{"compound": "BaCl₆Mg₂", "space_group": "P3̄1m", "method": "r2SCAN+rVV10 shifted to the HSE06 gap", "refractive index at long wavelengths": 1.68, "electronic permittivity": 2.81, "refractive index at 589 nm": 1.70, "birefringence at long wavelengths": 0.003, "birefringence at 589 nm": 0.003, "Abbe number": 49}
{"compound": "B₄Ru₄Y", "space_group": "I4₁/acd", "method": "r2SCAN", "shear modulus [GPa]": 116, "Young's modulus [GPa]": 302, "Poisson ratio": 0.30, "density [g/cm³]": 8.57, "hydrostatic bulk modulus [GPa]": 257, "universal anisotropy index": 0.07}
{"compound": "B₆O₁₆Pb₃Si₂", "space_group": "P1̄", "method": "r2SCAN shifted to the HSE06 gap with spin–orbit coupling", "refractive index at long wavelengths": 1.89, "electronic permittivity": 3.57, "refractive index at 589 nm": 1.93, "birefringence at long wavelengths": 0.033, "birefringence at 589 nm": 0.035, "Abbe number": 35}
{"compound": "BLaPd₃", "space_group": "P4mm", "method": "r2SCAN", "field gradient Vzz (La) [×10²¹ V/m²]": -5.44, "field gradient's asymmetry (La)": 0.00, "quadrupole coupling size (La) [MHz]": 27.1, "highest NQR line (La) [MHz]": 5.80, "field gradient Vzz (B) [×10²¹ V/m²]": -0.61, "field gradient's asymmetry (B)": 0.00}
{"compound": "V2WMo2", "space_group": "C2/m", "method": "r2SCAN", "mean Bader charge (V) [e]": 0.67, "mean Bader charge (W) [e]": -0.54, "mean Bader charge (Mo) [e]": -0.40}
{"compound": "TlIF6", "space_group": "R-3m", "method": "r2SCAN", "mean Bader basin volume (Tl) [Å³]": 29.4, "mean Bader basin volume (I) [Å³]": 12.0, "mean Bader basin volume (F) [Å³]": 16.7}
{"compound": "AuCu3-type uranium trialuminide", "method": "r2SCAN", "magnetic moment [μB/atom]": 0.0}
{"compound": "Au₂DySi₂", "space_group": "I4/mmm", "method": "r2SCAN", "wavelength (dip in reflectance) [nm]": 630, "reflectance (dip in reflectance) [%]": 47}
{"compound": "NiSn₂Sr", "space_group": "R3̄m", "method": "r2SCAN", "states at Fermi level with spin-orbit coupling [per eV per atom]": 0.35}
{"compound": "IrMnRuSi", "space_group": "F4̄3m", "method": "r2SCAN", "colour CIELAB (L*)": 75, "colour CIELAB (a*)": 3, "colour CIELAB (b*)": 2, "colour CIELAB (C*)": 4}
{"compound": "Ir₂La₃", "space_group": "R3̄", "system": "193Ir Mössbauer spectroscopy", "method": "r2SCAN", "isomer shift against Ir metal (Ir) [mm/s]": 2.58}
{"compound": "AlMn₃Pt₄", "space_group": "I4/mmm", "method": "r2SCAN", "log moment slope with log volume": 0.40, "hydrostatic bulk modulus [GPa]": 184}